Relaxed structures from a DFT study of B on Si's site near the interface of SiO2 on the polar faces of 4H-SiC

They can include metastable forms and reference structures, such as a clean host or a free molecule. Learned potentials proposed many of the starting structures, and made any amorphous part.

A periodic cell (BC182H16O126Si239, charge -1), relaxed in HSE06:
564
Lattice="10.6704 11.089 0 -11.524 11.089 0 -0.8096 0.6209 25.9901" pbc="T T T"
C 4.072 4.649 0.522
C 3.62 15.724 0.515
C 2.735 18.715 0.642
C 0.974 5.301 0.74
C -4.945 6.862 0.716
C 3.185 7.623 0.652
C -2.825 9.035 0.714
C -3.565 12.141 0.748
C 7.537 12.114 0.746
C -6.59 12.725 0.662
C 4.504 12.721 0.662
C 0.502 16.408 0.745
C 1.887 2.38 0.778
C -1.084 3.047 0.806
C -1.913 6.066 0.815
C 6.279 6.893 0.765
C 0.187 8.294 0.817
C 8.244 8.906 0.766
C -5.795 9.818 0.796
C 5.305 9.814 0.799
C -8.782 10.561 0.777
C 2.315 10.563 0.774
C -0.679 11.218 0.783
C 10.411 11.185 0.792
C 1.451 13.479 0.776
C -1.528 14.171 0.814
C -4.495 14.983 0.799
C 6.601 14.972 0.793
C -0.249 19.381 0.825
C -2.449 17.266 0.889
Si 2.761 5.856 1.185
Si -7.892 13.998 1.245
Si 3.195 13.986 1.244
Si 2.299 16.946 1.181
Si -6.228 8.086 1.343
Si 4.931 8.067 1.342
Si -4.066 10.333 1.284
Si 7.051 10.27 1.281
Si 5.302 16.215 1.303
Si -5.753 16.263 1.307
Si 0.607 3.578 1.399
Si -2.362 4.315 1.4
Si -0.224 6.587 1.445
Si -3.245 7.322 1.356
Si 1.907 8.817 1.357
Si -1.114 9.508 1.385
Si -7.067 11.047 1.373
Si 4.039 11.036 1.372
Si -10.076 11.745 1.396
Si 1.03 11.757 1.393
Si 6.172 13.249 1.361
Si -4.928 13.276 1.364
Si 0.165 14.681 1.399
Si -2.81 15.472 1.411
B -3.664 18.406 1.382
Si 1.455 19.908 1.357
Si -1.587 20.552 1.389
Si 9.202 12.442 1.511
Si -1.9 12.477 1.514
Si -0.715 17.693 1.457
C 2.75 5.843 3.136
C 2.318 16.933 3.133
C -3.65 18.409 3.134
C -3.223 7.32 3.239
C -6.223 8.073 3.226
C 4.879 8.072 3.227
C 1.906 8.807 3.244
C -4.065 10.314 3.201
C 7.033 10.31 3.2
C -4.932 13.242 3.249
C 6.165 13.238 3.247
C -7.904 13.989 3.172
C 3.191 13.988 3.171
C -5.797 16.203 3.207
C 5.297 16.2 3.203
C 1.476 19.895 3.243
C 0.618 3.609 3.276
C -2.364 4.357 3.272
C -0.223 6.573 3.298
C -1.099 9.524 3.267
C -7.064 11.037 3.251
C 4.033 11.036 3.251
C -10.058 11.756 3.274
C 1.04 11.759 3.272
C -1.926 12.482 3.346
C 9.173 12.476 3.345
C 0.189 14.701 3.276
C -2.794 15.45 3.282
C -0.652 17.664 3.308
C -1.528 20.608 3.272
Si 2.342 4.128 3.826
Si 4.452 6.344 3.824
Si 6.615 8.548 3.803
Si -4.508 8.573 3.838
Si -6.213 14.485 3.845
Si 4.881 14.474 3.846
Si 1.91 15.216 3.825
Si -4.082 16.719 3.828
Si 4.015 17.43 3.825
Si 0.207 1.894 3.926
Si -0.654 4.844 3.896
Si -3.663 5.595 3.856
Si 1.499 7.073 3.855
Si -1.517 7.806 3.89
Si -7.496 9.308 3.869
Si 3.614 9.303 3.866
Si 0.619 10.027 3.884
Si 8.722 10.744 3.901
Si -2.373 10.755 3.903
Si -5.356 11.522 3.866
Si 5.747 11.51 3.862
Si -8.342 12.27 3.86
Si 2.758 12.267 3.861
Si -0.219 12.989 3.927
Si -3.23 13.733 3.896
Si 7.869 13.719 3.894
Si -1.086 15.94 3.896
Si 1.06 18.162 3.854
Si -1.979 18.886 3.863
Si 0.182 21.111 3.883
C 2.342 4.126 5.738
C -3.658 5.597 5.748
C 4.451 6.344 5.73
C -4.509 8.567 5.737
C 6.593 8.562 5.724
C -6.213 14.471 5.748
C 4.884 14.47 5.747
C 1.915 15.215 5.737
C -4.083 16.693 5.737
C 4.024 17.433 5.73
C 0.199 1.898 5.801
C -0.656 4.85 5.774
C 1.492 7.074 5.751
C -1.515 7.809 5.773
C -7.492 9.305 5.764
C 3.607 9.305 5.762
C 0.62 10.03 5.779
C -2.375 10.756 5.783
C 8.722 10.756 5.783
C -5.356 11.507 5.758
C 5.741 11.505 5.756
C -8.342 12.263 5.764
C 2.756 12.263 5.763
C -0.228 12.987 5.801
C -3.23 13.723 5.777
C 7.868 13.722 5.775
C -1.083 15.939 5.776
C 1.065 18.164 5.751
C -1.949 18.895 5.763
C 0.192 21.118 5.779
Si 0.64 3.629 6.38
Si -2.372 4.361 6.371
Si 2.764 5.845 6.38
Si -0.216 6.579 6.369
Si -3.235 7.329 6.36
Si -6.215 8.068 6.369
Si 4.89 8.068 6.36
Si 1.909 8.799 6.387
Si -1.088 9.533 6.398
Si -4.084 10.279 6.395
Si 7.014 10.271 6.386
Si -7.062 11.027 6.389
Si 4.037 11.025 6.388
Si -10.044 11.756 6.402
Si 1.054 11.758 6.403
Si -1.948 12.487 6.385
Si 9.15 12.482 6.384
Si -4.941 13.229 6.376
Si 6.157 13.224 6.375
Si -7.911 13.983 6.385
Si 3.184 13.982 6.386
Si 0.211 14.72 6.38
Si -2.802 15.457 6.365
Si -5.792 16.205 6.351
Si 5.3 16.2 6.358
Si 2.332 16.934 6.381
Si -0.65 17.671 6.362
Si -3.662 18.418 6.356
Si 1.478 19.887 6.388
Si -1.519 20.616 6.391
C -2.367 4.359 8.25
C -0.212 6.584 8.246
C -3.236 7.334 8.236
C -2.795 15.449 8.248
C -5.798 16.203 8.239
C 5.298 16.202 8.242
C -0.64 17.673 8.243
C -3.664 18.424 8.236
C 0.644 3.63 8.258
C 2.759 5.843 8.28
C -6.211 8.065 8.265
C 4.887 8.066 8.261
C -9.19 8.798 8.28
C 1.907 8.799 8.279
C -1.086 9.537 8.283
C -4.084 10.281 8.287
C 7.013 10.28 8.283
C -7.063 11.022 8.287
C 4.034 11.022 8.287
C -10.045 11.76 8.293
C 1.052 11.76 8.293
C -1.948 12.481 8.258
C 9.149 12.481 8.257
C -4.944 13.216 8.26
C 6.153 13.216 8.259
C -7.911 13.976 8.285
C 3.186 13.976 8.285
C 0.218 14.719 8.258
C 2.332 16.932 8.28
C -1.514 20.624 8.28
Si -1.057 3.106 8.845
Si -1.935 6.116 8.821
Si -1.485 14.197 8.844
Si -4.533 14.949 8.83
Si 6.564 14.947 8.831
Si -2.363 17.207 8.819
Si 1.053 5.347 8.907
Si -4.934 6.832 8.884
Si -7.909 7.567 8.913
Si 3.191 7.567 8.911
Si 0.199 8.302 8.898
Si -2.801 9.047 8.9
Si -5.789 9.785 8.919
Si 5.309 9.784 8.916
Si -8.766 10.524 8.913
Si 2.332 10.524 8.913
Si -11.762 11.266 8.903
Si -0.664 11.268 8.905
Si -3.65 12.009 8.913
Si 7.446 12.006 8.91
Si -6.642 12.742 8.937
Si 4.455 12.741 8.937
Si -9.614 13.491 8.921
Si 1.483 13.492 8.922
Si -7.489 15.699 8.912
Si 3.606 15.698 8.914
Si 0.624 16.438 8.906
Si -5.36 17.922 8.882
Si -0.23 19.391 8.896
Si -3.229 20.135 8.897
C -1.044 3.093 10.706
C -1.935 6.121 10.669
C -1.471 14.183 10.705
C -4.541 14.937 10.681
C 6.556 14.937 10.682
C -2.361 17.21 10.668
C 1.052 5.343 10.816
C -4.932 6.831 10.781
C -7.904 7.568 10.819
C 3.193 7.568 10.818
C 0.194 8.296 10.788
C -2.802 9.046 10.794
C -5.788 9.784 10.823
C 5.309 9.784 10.823
C -8.769 10.525 10.802
C 2.328 10.525 10.802
C -11.766 11.274 10.795
C -0.668 11.275 10.797
C -3.646 12.012 10.823
C 7.451 12.012 10.822
C -9.616 13.499 10.827
C 1.481 13.499 10.828
C -7.486 15.698 10.82
C 3.611 15.698 10.821
C 0.625 16.432 10.816
C -5.359 17.92 10.78
C -0.233 19.384 10.787
C -3.229 20.135 10.793
C -6.644 12.739 10.867
C 4.453 12.74 10.866
Si -2.365 4.354 11.085
Si -2.792 15.444 11.085
Si -1.511 1.425 11.448
Si -5.326 5.093 11.383
Si 2.765 5.844 11.447
Si -0.258 6.561 11.391
Si -3.215 7.299 11.382
Si -9.201 8.799 11.413
Si 1.897 8.8 11.414
Si -1.083 9.543 11.39
Si -4.078 10.281 11.435
Si 7.019 10.28 11.435
Si -10.053 11.765 11.403
Si 1.045 11.765 11.404
Si -1.937 12.516 11.449
Si -4.919 13.254 11.445
Si 6.178 13.253 11.445
Si -5.753 16.183 11.382
Si 2.337 16.933 11.448
Si -0.685 17.65 11.39
Si -3.642 18.389 11.38
Si -1.511 20.632 11.389
Si 0.603 3.622 11.452
Si -6.197 8.06 11.459
Si 4.901 8.061 11.458
Si -7.076 10.999 11.477
Si 4.022 10.998 11.477
Si -7.924 13.991 11.495
Si 3.174 13.991 11.496
Si 0.176 14.711 11.452
C -2.358 4.337 12.809
C -2.785 15.426 12.808
C -5.28 5.081 13.263
C -0.286 6.53 13.291
C -3.196 7.268 13.276
C -9.22 8.795 13.289
C 1.878 8.796 13.29
C -1.081 9.557 13.26
C -4.078 10.28 13.324
C 7.019 10.28 13.325
C -10.049 11.766 13.26
C 1.049 11.766 13.262
C -5.707 16.17 13.262
C -0.713 17.619 13.291
C -3.624 18.357 13.275
C -1.508 20.646 13.258
C -1.515 1.451 13.425
C 0.563 3.625 13.405
C 2.784 5.858 13.352
C -6.178 8.054 13.401
C 4.919 8.055 13.401
C -7.078 10.98 13.401
C 4.02 10.98 13.402
C -1.941 12.541 13.427
C -4.903 13.267 13.377
C 6.194 13.267 13.377
C 0.136 14.714 13.406
C 2.357 16.947 13.354
C -7.943 14.011 13.459
C 3.155 14.011 13.46
Si -0.904 4.792 13.837
Si -3.459 5.435 13.784
Si -1.502 7.813 13.838
Si -1.331 15.881 13.837
Si -3.886 16.525 13.782
Si -1.929 18.902 13.837
Si -2.742 2.881 13.866
Si -6.542 6.297 13.915
Si 4.555 6.298 13.914
Si 1.421 7.071 13.888
Si -10.481 10.045 13.877
Si 0.618 10.046 13.879
Si -2.368 10.774 13.923
Si 8.728 10.773 13.923
Si -3.169 13.97 13.867
Si 0.993 18.16 13.888
Si 0.223 1.872 13.987
Si 2.245 4.197 14.036
Si -4.433 8.525 13.953
Si 6.664 8.525 13.953
Si -7.543 9.214 14.029
Si 3.555 9.214 14.03
Si -5.355 11.519 13.961
Si 5.742 11.52 13.964
Si -8.365 12.236 13.957
Si 2.734 12.236 13.958
Si -0.202 12.961 13.99
Si -6.176 14.504 13.953
Si 4.922 14.504 13.954
Si 1.818 15.286 14.037
C -2.378 4.406 15.125
C -2.805 15.496 15.125
H 1.261 7.141 15.335
H 0.834 18.23 15.336
O -6.304 6.159 15.544
O 4.793 6.161 15.543
O -1.558 7.941 15.468
O -10.429 10.212 15.521
O 0.67 10.213 15.524
O -1.985 19.029 15.467
O 0.422 1.654 15.648
O -4.104 8.559 15.584
O 6.993 8.558 15.583
O -7.771 8.936 15.647
O 3.326 8.939 15.649
O -2.362 10.509 15.554
O 8.735 10.508 15.554
O -5.459 11.536 15.578
O 5.637 11.543 15.582
O -8.576 12.116 15.587
O 2.524 12.116 15.589
O -6.012 14.719 15.584
O 5.086 14.718 15.585
O 1.989 4.487 15.653
O 0.001 12.743 15.651
O 1.563 15.575 15.654
Si -2.609 8.999 16.118
Si -3.036 20.087 16.118
H -2.396 4.445 16.21
Si -10 11.63 16.212
Si 1.102 11.63 16.217
H -2.823 15.537 16.209
Si -6.341 16.003 16.511
Si 4.756 16.001 16.512
H -0.712 1.761 17.093
Si 2.397 5.137 17.088
O 2.441 6.752 17.083
Si -8.023 8.245 17.108
Si 3.074 8.248 17.11
Si -5.31 11.841 17.142
Si 5.786 11.839 17.148
H -1.133 12.854 17.084
Si 1.971 16.223 17.09
O 2.016 17.837 17.086
O -4.079 12.864 17.328
O 7.016 12.864 17.34
O -7.648 15.661 17.395
O 3.45 15.657 17.396
O -4.832 5.276 17.648
O -5.258 16.366 17.646
O -2.346 8.94 17.685
O -6.643 12.555 17.737
O -2.771 20.026 17.684
O -6.568 8.19 17.795
O 4.528 8.19 17.798
O -9.88 11.488 17.812
O 1.227 11.488 17.818
O 4.452 12.546 17.752
O -5.039 10.409 17.86
O 6.062 10.404 17.856
O -1.511 12.636 17.944
O -1.088 1.544 17.954
O -9.021 9.095 18.058
O 2.078 9.096 18.064
O 1.507 4.595 18.323
O 1.08 15.678 18.324
Si -2.921 13.244 18.388
Si 8.174 13.243 18.4
O -2.387 3.777 18.517
O -2.815 14.866 18.515
Si -5.525 9.073 18.64
Si 5.574 9.071 18.64
O -2.157 6.476 18.708
O -2.578 17.566 18.717
Si -2.708 7.986 18.932
Si -9.624 10.317 18.933
Si 1.486 10.32 18.943
Si -3.136 19.075 18.934
O -4.318 8.08 19.043
O -4.747 19.159 19.035
Si -6.98 13.309 19.135
Si 4.119 13.304 19.15
Si -5.226 5.036 19.243
Si -5.655 16.128 19.241
O -8.54 13.699 19.269
O 2.561 13.702 19.285
O -6.05 14.576 19.406
O 5.051 14.573 19.409
Si -2.408 5.072 19.491
Si -2.836 16.159 19.492
Si 1.884 3.72 19.65
H -6.276 5.933 19.713
O 0.079 10.024 19.668
Si 1.451 14.806 19.655
H -6.704 17.026 19.71
O -0.358 21.103 19.657
O -3.35 12.542 19.78
O 7.747 12.55 19.797
O -6.238 9.559 19.99
O 4.871 9.562 19.992
O -3.886 5.23 20.13
O -8.587 10.661 20.149
O -4.314 16.318 20.128
O 0.528 3.019 20.185
O 2.524 10.656 20.162
O 0.095 14.1 20.184
O -2.038 8.588 20.255
O -6.569 12.254 20.276
O 4.531 12.257 20.297
O -2.479 19.689 20.258
O -1.318 4.853 20.653
Si -7.043 10.77 20.668
Si 4.072 10.767 20.687
O -1.751 15.932 20.657
Si -0.999 9.682 20.823
Si -1.432 20.776 20.821
O 2.441 4.662 20.871
O 1.992 15.757 20.878
Si -0.509 3.603 21.298
O -1.855 10.965 21.31
O 9.256 10.979 21.313
Si -2.853 12.243 21.282
Si 8.252 12.252 21.298
Si -0.945 14.678 21.297
O -1.545 2.461 21.74
O -1.982 13.535 21.736
O 1.064 6.697 21.766
O 0.589 17.77 21.788
O -0.236 9.005 22.079
O -0.666 20.097 22.073
Si 1.671 5.249 22.181
O -6.584 10.689 22.218
O 4.545 10.674 22.232
O -4.18 12.02 22.203
O 6.935 12.018 22.228
Si 1.213 16.328 22.19
O 0.428 4.219 22.486
O -0.015 15.284 22.494
Si 0.212 7.63 22.779
Si -0.257 18.72 22.791
Si -5.48 11.535 23.069
Si 5.648 11.507 23.104
O -1.109 6.785 23.231
O -1.592 17.912 23.256
O 2.555 5.502 23.508
O 2.104 16.574 23.515
O -6.306 12.668 23.837
O 4.803 12.644 23.854
O -2.251 4.452 24.129
O 1.168 7.912 24.056
O 0.717 19.006 24.056
O -7.413 14.795 24.248
O 3.698 14.785 24.246
O -2.738 15.592 24.154
O -1.347 2.014 24.345
O -6.03 5.999 24.328
O -7.169 8.19 24.291
O 3.958 8.176 24.336
O -4.426 8.256 24.309
O 6.193 10.647 24.339
O -4.941 10.656 24.298
O -4.851 19.335 24.259
O -8.725 10.118 24.354
O 2.37 10.109 24.354
O -2.397 10.408 24.362
O -11.104 11.25 24.362
O -0.007 11.276 24.357
O -8.896 12.669 24.387
O 2.208 12.665 24.383
O -1.775 13.157 24.35
O -6.433 17.086 24.353
O -2.814 21.44 24.398
Si -1.497 5.869 24.498
Si -2.002 17.021 24.54
Si -7.83 16.277 24.631
Si 3.25 16.257 24.623
Si -5.786 7.52 24.841
Si -8.665 8.565 24.786
Si 2.46 8.557 24.798
Si -7.447 13.299 24.768
Si 3.66 13.286 24.769
Si 5.362 7.513 24.893
Si 7.317 9.623 24.904
Si -3.787 9.688 24.852
Si -9.605 11.325 24.927
Si 1.497 11.321 24.924
Si 9.621 11.611 24.926
Si -1.472 11.661 24.913
Si -2.298 3.111 25.075
Si -2.743 14.244 25.085
O -0.092 5.664 25.319
O -0.575 16.787 25.325
O -2.541 6.756 25.372
O -4.08 13.24 25.364
O 7.017 13.236 25.362
O -3.025 17.911 25.424
H 0.993 3.01 25.674
H -0.64 8.871 25.713
H 4.474 10.44 25.697
H -6.636 10.45 25.694
H 0.56 14.106 25.672
H -5.27 15.603 25.696
H 5.824 15.58 25.689
H -1.089 19.95 25.722
